Simulation summary

2H-WS2, complex of a substitutional molybdenum impurity at the tungsten site and a substitutional carbon impurity at the sulfur site, 2H phase, experimental lattice parameters, 0 charge state, Cs symmetry by HSE06 → mean C–W distance (defect C to 2 W neighbours) 2.011 angstrom